First-principles data

chalcopyrite BeSnP2 | derived from AMSET without the carriers' screening of phonons (r2SCAN's bands fitted to HSE06's, with spin-orbit coupling), and from the phonons' Boltzmann equation (r2SCAN+rVV10) | peak figure of merit with holes at 900 K for the lattice scaled from 300 K: 0.374
Ba3In2Te2S4 (Imm2), temperature: 300 | derived from AMSET without the carriers' screening of phonons (r2SCAN's bands fitted to HSE06's, with spin-orbit coupling), and from the phonons' Boltzmann equation (r2SCAN) | peak figure of merit with holes at 900 K for the lattice scaled from 300 K: 0.367
monoclinic MgZn2Te3 (Cc, #9) | derived from AMSET without the carriers' screening of phonons (r2SCAN's bands fitted to HSE06's, with spin-orbit coupling), and from the phonons' Boltzmann equation (r2SCAN+rVV10) | peak figure of merit with holes at 900 K for the lattice scaled from 300 K: 0.37
trigonal BaCu2GeSe4 (P3121, #152) | derived from AMSET without the carriers' screening of phonons (r2SCAN's bands fitted to HSE06's, with spin-orbit coupling), and from the phonons' Boltzmann equation (r2SCAN) | peak figure of merit with holes at 900 K for the lattice scaled from 300 K: 0.73
ZnAlAsSe (Pmn21), temperature: 300 | derived from AMSET without the carriers' screening of phonons (r2SCAN's bands fitted to HSE06's, with spin-orbit coupling), and from the phonons' Boltzmann equation (r2SCAN) | peak figure of merit with holes at 900 K for the lattice scaled from 300 K: 0.237
tetragonal Rb2MgSiTe4 (I-42m, #121) | derived from AMSET without the carriers' screening of phonons (r2SCAN's bands fitted to HSE06's, with spin-orbit coupling), and from the phonons' Boltzmann equation (r2SCAN) | peak figure of merit with holes at 900 K for the lattice scaled from 300 K: 0.75
L-Mg2NF | derived from AMSET without the carriers' screening of phonons (r2SCAN's bands fitted to HSE06's, with spin-orbit coupling), and from the phonons' Boltzmann equation (r2SCAN+rVV10) | peak figure of merit with holes at 900 K for the lattice scaled from 300 K: 0.089
BaZn2Si2O7 (Cmcm) | derived from AMSET without the carriers' screening of phonons (r2SCAN's bands fitted to HSE06's, with spin-orbit coupling), and from the phonons' Boltzmann equation (r2SCAN) | peak figure of merit with holes at 900 K for the lattice scaled from 300 K: 0.0462
rhombohedral Zn3In2Se6 (R3, #146) | derived from AMSET without the carriers' screening of phonons (r2SCAN's bands fitted to HSE06's, with spin-orbit coupling), and from the phonons' Boltzmann equation (r2SCAN) | peak figure of merit with holes at 900 K for the lattice scaled from 300 K: 0.359
CdZnGe2P4 (I-4) | derived from AMSET without the carriers' screening of phonons (r2SCAN's bands fitted to HSE06's, with spin-orbit coupling), and from the phonons' Boltzmann equation (r2SCAN) | peak figure of merit with holes at 900 K for the lattice scaled from 300 K: 0.65
Cd3ZnSe4 (P-43m) | derived from AMSET without the carriers' screening of phonons (r2SCAN's bands fitted to HSE06's, with spin-orbit coupling), and from the phonons' Boltzmann equation (r2SCAN+rVV10) | peak figure of merit with holes at 900 K for the lattice scaled from 300 K: 0.63
ZrCuSiAs-type LaZnAsO | derived from AMSET without the carriers' screening of phonons (r2SCAN's bands fitted to HSE06's, with spin-orbit coupling), and from the phonons' Boltzmann equation (r2SCAN) | peak figure of merit with holes at 900 K for the lattice scaled from 300 K: 0.448
Ca2PbSnTe4 (R-3m), temperature: 300 | derived from AMSET without the carriers' screening of phonons (r2SCAN's bands fitted to HSE06's, with spin-orbit coupling), and from the phonons' Boltzmann equation (r2SCAN+rVV10) | peak figure of merit with holes at 900 K for the lattice scaled from 300 K: 0.24
orthorhombic Sr3P4 (Fdd2, #43), temperature: 900, bands: hse06, carriers: holes, doping: 19 | derived from AMSET without the carriers' screening of phonons (r2SCAN's bands fitted to HSE06's, with spin-orbit coupling), and from the phonons' Boltzmann equation (r2SCAN) | peak figure of merit with holes at 900 K for the lattice scaled from 300 K: 0.564
tetragonal MgCdZn2Te4 (I-42m, #121) | derived from AMSET without the carriers' screening of phonons (r2SCAN's bands fitted to HSE06's, with spin-orbit coupling), and from the phonons' Boltzmann equation (r2SCAN+rVV10) | peak figure of merit with holes at 900 K for the lattice scaled from 300 K: 0.58
triclinic FeSi4P4 (P1, #1) | derived from AMSET without the carriers' screening of phonons (r2SCAN's bands fitted to HSE06's, with spin-orbit coupling), and from the phonons' Boltzmann equation (r2SCAN) | peak figure of merit with holes at 900 K for the lattice scaled from 300 K: 0.172
orthorhombic LiCaAs (Pnma, #62) | derived from AMSET without the carriers' screening of phonons (r2SCAN's bands fitted to HSE06's, with spin-orbit coupling), and from the phonons' Boltzmann equation (r2SCAN) | peak figure of merit with holes at 900 K for the lattice scaled from 300 K: 0.29
orthorhombic Ca3Sn2O7 (Cmc21, #36) | derived from AMSET without the carriers' screening of phonons (r2SCAN's bands fitted to HSE06's, with spin-orbit coupling), and from the phonons' Boltzmann equation (r2SCAN) | peak figure of merit with holes at 900 K for the lattice scaled from 300 K: 0.0335
monoclinic Mg2CdZn2Te5 (C2, #5), temperature: 300 | derived from AMSET without the carriers' screening of phonons (r2SCAN's bands fitted to HSE06's, with spin-orbit coupling), and from the phonons' Boltzmann equation (r2SCAN+rVV10) | peak figure of merit with holes at 900 K for the lattice scaled from 300 K: 0.532
rhombohedral HfSnO3 (R-3, #148) | derived from AMSET without the carriers' screening of phonons (r2SCAN's bands fitted to HSE06's, with spin-orbit coupling), and from the phonons' Boltzmann equation (r2SCAN+rVV10) | peak figure of merit with holes at 900 K for the lattice scaled from 300 K: 0.050
Na2PtC2 (P-3m1) | derived from AMSET without the carriers' screening of phonons (r2SCAN's bands fitted to HSE06's, with spin-orbit coupling), and from the phonons' Boltzmann equation (r2SCAN+rVV10) | peak figure of merit with holes at 900 K for the lattice scaled from 300 K: 0.951